DFT results

- ferroelectric orthorhombic hafnia, Sr-for-Hf substitution, total magnetization (μB): 1 for q = -1, 0 for q = -2: DD-r2SCAN (remark: one charge is never the lowest (negative U); from an extrapolated curve; such values missed their lab check) Franck–Condon shift d_FC in charge state -1, from the geometry of charge state -2 1.34 eV, S_HR in charge state -1, from the geometry of charge state -2 39